DFT results

With PBEsol, we obtain for Zn5Ge (C2/m) (remark: without LO-TO splitting) a maximum zone-center phonon frequency (no LO-TO splitting) of 195 cm^-1.
Calculations on NiPtAg2O4 (P2/m) with BEEF-vdW yield an average volume per atom of 13.6 Å³/atom.
Calculations on ZnSc2SeS3 (Cm) with r2SCAN (remark: without LO-TO splitting) yield a maximum zone-center phonon frequency (no LO-TO splitting) of 346 cm^-1.
With PBEsol, we obtain for Li2CaSiS4 (I-42m) an effective mass of electrons of 0.47 m0.